Calculated properties

We ran r2SCAN on tetragonal ZnBeS₂ (P4̄m2) and found that its shear modulus is 48.8 GPa, its Young's modulus is 123 GPa, its Poisson ratio is 0.26, its density is 3.40 g/cm³, its hydrostatic bulk modulus is 87.4 GPa and its universal anisotropy index is 0.52.
When trigonal CsKMoF₆ (P3̄1c) is calculated with r2SCAN+U, the nearest neighbours (Mo–F) is 1.97 Å, the nearest neighbours (K–F) is 2.65 Å and the nearest neighbours (Cs–F) is 3.02 Å.
When orthorhombic YSn₃ (Amm2) is calculated with r2SCAN, the mean Bader charge (Y) is 1.53 e and the mean Bader charge (Sn) is -0.51 e.
We ran GW (G0W0@r2SCAN) on SrCa(O2)2 (C2) and found that its calculated least direct gap is 6.85 eV, its quasiparticle weight at valence top is 0.78, its quasiparticle weight at conduction bottom is 0.81, its calculated band gap with spin-orbit coupling is 6.31 eV and its calculated least direct gap with spin-orbit coupling is 6.85 eV.
When tetragonal TmCr₄Al₈ (I4/mmm) is calculated with r2SCAN, the elastic constant (C11) is 237 GPa, the elastic constant (C12) is 29.9 GPa, the elastic constant (C13) is 41.7 GPa, the elastic constant (C33) is 190 GPa, the elastic constant (C44) is 88.2 GPa and the elastic constant (C66) is 75.1 GPa.
When monoclinic Ti₄V₂In₅ (P2/m) is calculated with r2SCAN, the resistivity times mean free path along worst axis is 84.9 ×10⁻¹⁶ Ω m².
We ran r2SCAN on tetragonal MnRh₆Ir (P4/mmm) and found that its states at the Fermi level is 0.96 per eV per atom.
We ran r2SCAN+U on monoclinic Na₂UPuBr₈ (P2/m) and found that its electron density of states mass is 15 m_e, its effective density of conduction states at 300 K is 1.4e+21 per cm³, its distance to the next conduction band of its spin is 0.15 eV, its distance to the conduction bottom of the other spin is 1.72 eV, its hole density of states mass is 13 m_e and its effective density of valence states at 300 K is 1.2e+21 per cm³.
When monoclinic LiSbBr₆ (C2/m) is calculated with r2SCAN+rVV10, the volume is 35.8 Å³ per atom.
When rhombohedral Mg₂MnSnO₆ (R3) is calculated with r2SCAN+U, the other spins edge below the valence band top is 0.11 eV and the other spins edge above the conduction band bottom is 0.90 eV.
We ran r2SCAN on the 119Sn Mössbauer resonance in orthorhombic La₂PtCuSn₄ (Amm2) and found that its mean isomer shift against CaSnO3 or SnO2 is 1.80 mm/s.
We ran r2SCAN on La2TeO6 (P321) and found that its volume is 15.5 Å³ per atom.
We ran r2SCAN on cubic YTiIr₂ (Fm3̄m) and found that its interband ε2 (0.5 eV) is 70, its interband ε2 (0.75 eV) is 55, its interband ε2 (1 eV) is 43, its interband ε2 (1.25 eV) is 35, its interband ε2 (1.5 eV) is 24 and its interband ε2 (2 eV) is 13.
When C7H11N3O (P21/m) is calculated with r2SCAN+rVV10, the nearest neighbours (C–H) is 1.08 Å, the nearest neighbours (C–N) is 1.19 Å and the nearest neighbours (C–O) is 1.21 Å.
We ran r2SCAN+rVV10 on monoclinic BaSr₅S₆ (C2/m) and found that its volume is 28.1 Å³ per atom.
When orthorhombic IrGa₃ (Cmcm) is calculated with r2SCAN, the mean Bader charge (Ir) is -1.34 e and the mean Bader charge (Ga) is 0.45 e.
When orthorhombic Ba₃Ag₂Zn₂ (Immm) is calculated with r2SCAN, the mean Bader basin volume (Ba) is 33.5 Å³, the mean Bader basin volume (Ag) is 39.0 Å³ and the mean Bader basin volume (Zn) is 26.7 Å³.
When Hf5Ti2In5 (C2/m) is calculated with r2SCAN, the mean Bader charge (Hf) is 0.60 e, the mean Bader charge (Ti) is 0.78 e and the mean Bader charge (In) is -0.86 e.
We ran r2SCAN+rVV10 on triclinic TlAgSn₂Cl₆ (P1) and found that its mean Bader basin volume (Tl) is 31.1 Å³, its mean Bader basin volume (Ag) is 20.7 Å³, its mean Bader basin volume (Sn) is 25.6 Å³ and its mean Bader basin volume (Cl) is 29.3 Å³.
We ran r2SCAN on monoclinic Y₄RhSnGe₄ (C2/m) and found that its states at the Fermi level per eV per atom of its element (Y 4d) is 0.47, its states at the Fermi level per eV per atom of its element (Rh 4d) is 0.44, its states at the Fermi level per eV per atom of its element (Sn 5s) is 0.14, its states at the Fermi level per eV per atom of its element (Sn 5p) is 0.25, its states at the Fermi level per eV per atom of its element (Ge 4s) is 0.031 and its states at the Fermi level per eV per atom of its element (Ge 4p) is 0.19.
We ran r2SCAN on Zr5Sb3As (P63/mcm) and found that its field gradient Vzz (Sb) is 10.3 ×10²¹ V/m², its field gradient's asymmetry (Sb) is 0.13, its quadrupole coupling size (Sb) is 135 MHz, its highest NQR line (Sb) is 40.4 MHz, its field gradient Vzz (As) is 10.2 ×10²¹ V/m² and its field gradient's asymmetry (As) is 0.00.
When orthorhombic Tl₂AgCaCl₅ (Cmc2₁) is calculated with r2SCAN+rVV10, the nearest neighbours (Ag–Cl) is 2.50 Å, the nearest neighbours (Ca–Cl) is 2.73 Å and the nearest neighbours (Tl–Cl) is 3.08 Å.
We ran r2SCAN on orthorhombic CaCu₂GaGe (Imm2) and found that its electrons per atom (filled shells, Ge 4s) is 1.5, its band centre from the Fermi level (filled shells, Ge 4s) is -8.70 eV, its electrons per atom (filled shells, Ge 4p) is 3.5 and its band centre from the Fermi level (filled shells, Ge 4p) is -2.96 eV.
When rhombohedral Li₂MnGeCl₆ (R3) is calculated with r2SCAN+U shifted to the HSE06 gap, the refractive index at long wavelengths is 1.94, the electronic permittivity is 3.78, the refractive index at 589 nm is 2.00, the birefringence at long wavelengths is 0.003, the birefringence at 589 nm is 0.001 and the Abbe number is 22.
We ran r2SCAN on KBaBiPoO6 (P21/m) and found that its permittivity at 633 nm (ε1) is 2.3 and its permittivity at 633 nm (ε2) is 2.1.
When orthorhombic Ti₂Nb₄Ge₅ (Ibam) is calculated with r2SCAN, the volume is 16.2 Å³ per atom.
We ran r2SCAN+rVV10 on Zr2CBi2 (R-3m) and found that its resistivity times mean free path along worst axis is 132 ×10⁻¹⁶ Ω m².
We ran r2SCAN on tetragonal Nb₂IrSi₂ (P4/mbm) and found that its plasma frequency is 2.88 eV, its rms Fermi velocity is 2.33 ×10⁵ m/s, its resistivity times mean free path is 14.6 ×10⁻¹⁶ Ω m², its lowest plasma frequency is 2.70 eV, its highest plasma frequency is 3.21 eV and its resistivity times mean free path along best axis is 12.1 ×10⁻¹⁶ Ω m².
When Nb6NiIr (Pm-3) is calculated with r2SCAN, the bulk modulus is 213 GPa.
We ran r2SCAN on cubic Cs₂KZnF₆ (Fm3̄m) and found that its mean Bader basin volume (Cs) is 33.3 Å³, its mean Bader basin volume (K) is 17.7 Å³, its mean Bader basin volume (Zn) is 7.4 Å³ and its mean Bader basin volume (F) is 15.1 Å³.
We ran r2SCAN+rVV10 on monoclinic TlUSe₂Cl (P2₁/m) and found that its hole mass (along b) is 0.91 m_e.
When V3O4F2 (C2/m) is calculated with r2SCAN+U, the other spins edge below the valence band top is 0.41 eV and the other spins edge above the conduction band bottom is 0.43 eV.